Computed values

According to transition-state theory on optB88-vdW//r2SCAN+rVV10, the reaction O-H* + HfCl4 → O-HfCl3* + HCl at a full inhibitor layer of acetylacetone (enol) (bound by Hacac + OH* → C5H7O2* + H2O; 3.3 per nm²) on amorphous HfO2 surface bearing 6.7 OH groups per nm² (1.19 nm² slab cell, gas phase at 10 Pa) (remark: not checked against measurements; from a constrained structure, not a true saddle; one patch of a glass that a learned potential made; the top may be a constrained point on the way into the layer; with estimated vibrations) has a log10 of the rate constant of the reaction from the adsorbed state in s⁻¹ (250 °C) of 4.0.
At the transition-state theory on optB88-vdW//r2SCAN+rVV10 level, the reaction Mo(cht)(CO)3 → Mo(cht)(CO)2* + CO (Mo(cht)(CO)3 = tricarbonyl(cycloheptatriene)molybdenum) at a full inhibitor layer of trimethoxy(propyl)silane (bound by Si(nPr)(OMe)3 + H* → SiC5H13O2* + CH4O; 2.8 per nm²) on amorphous SiO2 surface bearing 4.1 OH groups per nm² (1.45 nm² slab cell, gas phase at 10 Pa) (remark: not checked against measurements; a structure isn't fully relaxed; from a constrained structure, not a true saddle; one patch of a glass that a learned potential made; the slab has a lower form; with estimated vibrations) shows a log10 of the rate constant of the reaction from the adsorbed state in s⁻¹ (250 °C) of -33.9.